First-principles data

Formula	Space group	Theory	Theoretical band gap with spin-orbit coupling [eV]
Pd7MnSb2Te2	I4/mmm, no. 139	DFT-r2SCAN	0.00
AgPtSc	Cmcm, no. 63	DFT-r2SCAN	0.00
NiZr3Hf3Sb2	P-62m, no. 189	DFT-r2SCAN	0.00
GaPtLaSi	Cmcm, no. 63	DFT-r2SCAN	0.00
TaLaSe3	C2/m, no. 12	DFT-r2SCAN	0.00
In3YTe4	R-3m, no. 166	DFT-HSE06	0.00
Zr4MgTe8	C2/m, no. 12	DFT-HSE06	0.00
AgPtBaSb2	P4/nmm, no. 129	r2SCAN+rVV10	0.00
Ga2GeSb	I-42d	DFT-HSE06	0.00
PdNiLa2Sb2	P-6m2, no. 187	DFT-HSE06	0.00
Au7V	Fm-3m, no. 225	DFT-r2SCAN	0.00
Ba2Rh3PdBi4	P-4m2	r2SCAN+rVV10	0.00
HfSc2Sb3	I4/mmm, no. 139	r2SCAN+rVV10	0.00
ZnAgSb	C2/m, no. 12	DFT-HSE06	0.00
ordered Sn0.5Ge0.5Sb	R-3m, no. 166	DFT-HSE06	0.00
TaTi2Sc3N6	C2/m, no. 12	DFT-HSE06	0.00